Cd5TeS4 (space group I-4), (130) surface | r2SCAN meta-GGA | surface energy: 0.52 J/m2